According to PET-OMat, by heating in classical dynamics, KTlFe2O4 in R-3 (temperature: 800) has a Ts (first symmetry-changing transition of the MD-averaged structure, universal ML potential) of 375 K.

According to PET-OMat, by heating in classical dynamics, CaMnO3 in R-3c (temperature: 1600) has a Ts (first symmetry-changing transition of the MD-averaged structure, universal ML potential) of 1050 K.

According to PET-MAD, by heating in classical dynamics, LiGaSnF6 in Pc (temperature: 800) has a Ts (first symmetry-changing transition of the MD-averaged structure, universal ML potential) of 75 K.